Calculated properties

Q: What does r2SCAN ΔSCF on r2SCAN+rVV10 geometries give for a C atom (in C2H6N; bonded to 3 H and N; C-N 1.45 Å) of the adsorbed product of the step Ta(NMe2)5 → Ta(NMe2)4* + NMe2* on bare Ru(0001) (coverage 0.99 per nm²) (remark: not checked against measurements; the product may have lower forms)?
A: The core-level C 1s binding-energy shift (relative to C bonded to 3 H and N in gaseous Ta(NMe2)5, after adding the adsorbate-free surface's work function) is 0.15 eV, the initial-state part of the C 1s shift (relative to C bonded to 3 H and N in gaseous Ta(NMe2)5, after adding the adsorbate-free surface's work function) is 2.61 eV and the final-state (screening) part of the C 1s shift (relative to C bonded to 3 H and N in gaseous Ta(NMe2)5, after adding the adsorbate-free surface's work function) is -2.46 eV.

Task: estimate the optB88-vdW//rev-vdW-DF2 result for the reaction PF3* → PF2* + F* on Mo(110) (remark: not checked against measurements).
Answer: reaction energy (each species adsorbed separately) -1.04 eV

Q: What does HISS give for one added water molecule (whole or as two hydroxyls) in amorphous Ga-Zn oxide (Ga:Zn = 1:5) (at a site beside a void where it rests at charge 0 as two hydroxyls, with O bonded to Zn at 2.02 Å, Zn at 2.03 Å, Zn at 2.22 Å, and O bonded to Zn at 1.99 Å, Zn at 2.03 Å, Zn at 2.08 Å) (remark: a learned potential made the glass; not checked against measurements, and a related check on crystals missed; one site in one model; includes a lasting rearrangement of the glass)?
A: The energy as two hydroxyls less that as the whole molecule is -0.99 eV.

Task: estimate the r2SCAN+rVV10//rev-vdW-DF2 result for the reaction Ni(CH2CHCH2)(Cp)* → Ni(Cp)* + CH2CHCH2* on Al/Ni-terminated NiAl(110) (remark: this method puts whole depositions too far uphill).
Answer: reaction energy (each species adsorbed separately) -1.49 eV

Q: What does ωB97M-V//ωB97X-D3(BJ) give for gaseous NiF (name: nickel monofluoride) (remark: not checked against measurements; a ground state's spin is unsure; an electronic state is unsure; not a one-electron transition, so may not be a spectrum's first strong band)?
A: The anion vertical detachment energy is 1.50 eV.

Task: estimate the PBEsol result for a Sc dopant on a Ru site (Sc_Ru) in B2 RuAl [Pm3̄m, cubic] (remark: not checked against measurements).
Answer: isotropic principal value of the elastic dipole (positive if it expands the crystal) 11.4 eV

Q: What does HSE06 give for interstitial C in monoclinic HfO2 [P21/c] (net spin 1 μB at charge +1 and 0 μB at charge 0) (remark: such barriers missed their lab check, and real ones can be far lower)?
A: The classical capture barrier from the configuration-coordinate curves (electron capture at charge +1) is 0.06 eV and the Marcus capture barrier (electron capture at charge +1) is 0.05 eV.

Q: What does rev-vdW-DF2 give for Y substituting for N in free-standing single-layer h-BN (remark: the same atoms are lower as another defect; such values missed their lab check)?
A: The transition level above valence band (+1/0) is 1.38 eV and the transition level relative to the vacuum level (+1/0) is -4.59 eV.

Task: estimate the r2SCAN+rVV10 result for rocksalt-structured GaN with substitutional In at a cation fraction of 4.17% (stress-free, one quasi-random Ga46In2N48 cell) (remark: this method missed its lab check).
Answer: energy relative to the wurtzite phase 876.2 meV per formula unit

Q: What does ωB97M-V//ωB97X-D3(BJ) give for gaseous GaF2(NCMe) (name: (acetonitrile)difluorogallium) (remark: not checked against measurements)?
A: The adiabatic ionization energy is 6.74 eV.

Q: What does scalar-relativistic r2SCAN give for a neutral Li atom interacting with a neutral Y atom in vacuum (lowest electronic state found, spin-unrestricted)?
A: The expectation value of S² (0.1 Å apart) is 6.00, the expectation value of S² (0.125 Å apart) is 6.00, the expectation value of S² (0.15 Å apart) is 6.00, the expectation value of S² (0.2 Å apart) is 6.00, the expectation value of S² (0.25 Å apart) is 6.01 and the expectation value of S² (0.3 Å apart) is 6.01.

Task: estimate the transition-state theory on ωB97M-V//r2SCAN+rVV10 (no better than guessing on published processes) result for the initial uptake of Si2H6 with no inhibitor on Si(110), with one H on each top Si atom versus amorphous SiO2 with 4.1 OH per nm² (precursor at 10 Pa) (remark: r2SCAN+rVV10 missed its lab check on sticking probabilities; first steps on ideal surfaces, not a film's selectivity; one patch of a glass that a learned potential made; the slab has a lower form; this approach missed its lab check on selectivity).
Answer: log10 of the uptake rate on H-terminated Si(110) over that on SiO2 (400 °C) -8.0, log10 of the uptake rate on H-terminated Si(110) over that on SiO2 (500 °C) -6.8 and log10 of the uptake rate on H-terminated Si(110) over that on SiO2 (600 °C) -5.9